{"formula": "cubic Sr6N2BiP", "sg": "Fm-3m", "xc": "GGA-PBEsol", "remark": "without LO-TO splitting", "highest phonon wavenumber at q = 0 (without LO–TO splitting) [cm-1]": 407}
{"formula": "Ti2Ge", "sg": "I4/mcm", "xc": "HSE06", "C33 [GPa]": 302.6, "C44 [GPa]": 96.82, "Poisson's ratio (Voigt–Reuss–Hill average)": 0.232, "longitudinal sound speed in the polycrystalline material [km s⁻¹]": 6.861, "polycrystalline shear wave velocity [km s⁻¹]": 4.052, "Debye temperature (elastic) [K]": 530.8}
{"formula": "tetragonal InAlTe2", "sg": "I-42d", "xc": "r²SCAN", "electron effective mass [m0]": 0.36}
{"formula": "monoclinic Li2Sc2SiS6", "sg": "Cc", "xc": "MACE-MPA-0+D3(BJ) (machine-learned potential)", "remark": "doubtful: it relaxed to a cell whose proportions differ from the given one's by over 8%", "Hill shear modulus [GPa]": 15.81, "isotropic Young's modulus in the Voigt–Reuss–Hill (VRH) scheme [GPa]": 41.56, "Poisson's ratio (Voigt–Reuss–Hill average)": 0.314, "longitudinal sound speed in the polycrystalline material [km s⁻¹]": 4.899, "polycrystalline shear wave velocity [km s⁻¹]": 2.549, "Debye temperature (elastic) [K]": 312.3}
{"formula": "HfSn3S6Se2", "sg": "P3m1", "case": "-3% biaxial strain in the (10-10) plane", "xc": "rev-vdW-DF2", "strain energy [meV/atom]": 12.17, "mean in-plane stress (negative in compression) [GPa]": -2.790}
{"formula": "tetragonal Sc4Au3Cu", "sg": "P4/mmm", "xc": "GGA-PBEsol", "V/N [Å³/atom]": 18.4}
{"formula": "monoclinic C2ZnN2Se2", "sg": "P21/c", "xc": "LDA", "remark": "doubtful: it includes the strain energy of another functional's geometry", "formation energy from the elements [eV/atom]": 0.29}
{"formula": "tetragonal VNi5As", "sg": "P4/mmm", "xc": "HSE06", "net magnetization [μB per atom]": 0.28}